DFT results

We ran r2SCAN on a vanadium-on-Sn substitution (site 1 of 2) in MgCdSn₂O₆ (R3, no. 146) (1 in 8) and found that its lattice constant a is 5.353 Å, its unit-cell edge length c is 14.39 Å, its average distance from the dopant site to its 6 nearest neighbors is 1.973 Å and its lattice volume change on a per-atom basis is -1.454 %.

When Ta substituting for W in WO3 (Pm-3m) (11.1% Ta) is calculated with PBEsol, the lattice constant a is 3.807 Å, the average distance from the dopant site to its 6 nearest neighbors is 1.952 Å and the lattice volume change on a per-atom basis is 1.026 %.